DFT results

1. wurtzite GaN, point defect Ga_i, total spin moment of 1 μB in the +2 charge state and 0 μB in the +1 charge state: r2SCAN + one-dimensional multiphonon theory with HSE06 coupling (remark: one vibration describes it poorly; such values missed their lab check badly, and real capture can be far faster) direct multiphonon capture cross-section at 300 K (hole capture at charge +1) 3.7e-20 cm²
2. 4H-CSi [P63mc], point defect Be_C, at a cubic (k) C lattice site, total spin moment 1 μB in the +3 charge state and 0 μB in the +2 charge state: r2SCAN + one-dimensional multiphonon theory with HSE06 coupling (remark: it has rearranged away from the named sites; a lower electronic state was found; the repulsion is overstated; such values missed their lab check badly, and real capture can be far faster) direct multiphonon capture cross-section at 300 K (hole capture at charge +2) 1.6e-19 cm²
3. monoclinic HfO2, point defect Mo_i, total spin moment of 0 μB in the 0 charge state and 1 μB in the -1 charge state, with a metastable structure in the 0 charge state: HISS + one-dimensional multiphonon theory with HSE06 coupling (remark: a lower electronic state was found; the carrier changes its orbital on the way; from an extrapolated curve; such values missed their lab check badly, and real capture can be far faster) direct multiphonon capture cross-section at 300 K (electron capture at charge 0) 2.1e-15 cm²
4. InGaZnO4 [P2/m], vacancy of Zn, with its cations ordered, net spin 1 μB at charge +1 and 0 μB at charge 0: HSE06 + one-dimensional multiphonon theory (remark: one charge is never the lowest (negative U); the carrier changes its orbital on the way; other routes probably dominate; such values missed their lab check badly, and real capture can be far faster) direct multiphonon capture cross-section at 300 K (electron capture at charge +1) 3.1e-15 cm², direct multiphonon capture cross-section at 150 K (electron capture at charge +1) 6.8e-15 cm², direct multiphonon capture cross-section at 450 K (electron capture at charge +1) 1.9e-15 cm², direct multiphonon capture coefficient at 300 K (electron capture at charge +1) 7.3e-08 cm³/s, activation energy of the capture cross-section near 300 K (electron capture at charge +1) -0.03 eV
5. beta-N4Si3 [P63/m], point defect P_Si, total spin moment of 1 μB in the 0 charge state and 0 μB in the -1 charge state, with a metastable structure in the 0 charge state: r2SCAN + one-dimensional multiphonon theory with HSE06 coupling (remark: one charge is never the lowest (negative U); it has rearranged away from the named sites; one vibration describes it poorly; other routes probably dominate; such values missed their lab check badly, and real capture can be far faster) direct multiphonon capture cross-section at 300 K (hole capture at charge -1) 2.2e-16 cm²
6. α-quartz SiO2 [P3221], Ir on Si's site, net spin 2 μB at charge -1 and 1 μB at charge -2: HISS + one-dimensional multiphonon theory with HSE06 coupling (remark: from an extrapolated curve; the repulsion is overstated; such values missed their lab check badly, and real capture can be far faster) direct multiphonon capture cross-section at 300 K (electron capture at charge -1) 3.8e-21 cm²
7. diamond cubic Si [Fd-3m], Sb on Si's site next to Se on Si's site, net spin 0 μB at charge +1 and 1 μB at charge 0: DD-r2SCAN + one-dimensional multiphonon theory with HSE06 coupling (remark: it has rearranged away from the named sites; from an extrapolated curve; such values missed their lab check badly, and real capture can be far faster) direct multiphonon capture cross-section at 300 K (electron capture at charge +1) 6.8e-15 cm²